{"formula": "Pm-3m BaZrO3(110) on F-43m ZnTe(110)", "xc": "r²SCAN+rVV10", "work of separation (WoS) [J/m2]": 1.07, "shortest film–substrate distance [angstrom]": 1.96, "interface dipole (ID) [eV]": -1.66}
{"formula": "BaB₂O₄(112̄0)/Sb₂Te₃(0001) heterojunction", "xc": "r²SCAN+rVV10 with HSE06 band edges", "ΔE_v (BaB₂O₄ relative to Sb₂Te₃) [eV]": -2.66, "ΔE_c (BaB₂O₄ relative to Sb₂Te₃) [eV]": 3.85}
{"formula": "interface of AlAsP (P fraction 0.4375) with In₀.₅₆₂₅Al₀.₀₆₂₅Ga₀.₃₇₅P, (001) orientation, at the in-plane lattice constant of GaAs", "xc": "HSE06 + SOC", "ΔE_c (In₀.₅₆₂₅Al₀.₀₆₂₅Ga₀.₃₇₅P relative to AlAs₀.₅₆₂₅P₀.₄₃₇₅) [eV]": 0.204, "ΔE_v (AlAs₀.₅₆₂₅P₀.₄₃₇₅ relative to In₀.₅₆₂₅Al₀.₀₆₂₅Ga₀.₃₇₅P) [eV]": -0.206, "calculated band gap of AlAs₀.₅₆₂₅P₀.₄₃₇₅ [eV]": 1.91, "calculated band gap of In₀.₅₆₂₅Al₀.₀₆₂₅Ga₀.₃₇₅P [eV]": 1.91}
{"formula": "Si(110) covered by MnTe(101̄2)", "xc": "r²SCAN+rVV10", "work of separation (WoS) [J/m2]": 1.24, "shortest film–substrate distance [angstrom]": 2.50, "interface dipole (ID) [eV]": -0.788}